PBE gives GeSi7C8 (space group P3m1, trigonal) (uniaxial strain ε = -0.75% along [0001]) an a of 3.116 angstrom, a lattice parameter c of 20.24 angstrom, a theoretical density of 3.565 g/cc, a mean nearest-neighbour distance of 1.893 angstrom, a shortest C–neighbor distance in the first coordination shell of 1.873 angstrom and a maximum first-shell C–neighbour separation r_max of 1.996 angstrom.
LDA predicts that wurtzite CdSe has an a of 4.253 angstrom, a lattice parameter c of 6.951 angstrom, a theoretical density of 5.836 g/cc, a mean nearest-neighbour distance of 2.604 angstrom, a shortest Se–neighbor distance in the first coordination shell of 2.604 angstrom and a maximum first-shell Se–neighbour separation r_max of 2.609 angstrom. Measurements on it find a = 6.05 Å and a density of 5.63 g/cm³ (wurtzite).
r2SCAN gives alpha-Ga2O3 (space group R-3c) (-1.2% biaxial strain in the (0001) plane) an a of 4.926 angstrom, a lattice parameter c of 13.56 angstrom, a theoretical density of 6.554 g/cc, a mean nearest-neighbour distance of 1.914 angstrom, a shortest Ga–neighbor distance in the first coordination shell of 1.914 angstrom and a maximum first-shell Ga–neighbour separation r_max of 2.062 angstrom. As measured, unstrained Ga2O3 (alpha, R-3c) has a density of 6.44 g/cm³. As measured, unstrained Ga2O3 (α (corundum type), R-3c) has a = 4.979, c = 13.429 Å (297 K, X-ray diffraction).
PBEsol gives TaVS5 (space group I4mm, tetragonal) (under an applied pressure of 2 GPa) an a of 6.244 angstrom, a lattice parameter c of 10.75 angstrom, a theoretical density of 3.108 g/cc, a mean nearest-neighbour distance of 2.190 angstrom, a shortest V–neighbor distance in the first coordination shell of 2.132 angstrom and a maximum first-shell V–neighbour separation r_max of 2.211 angstrom.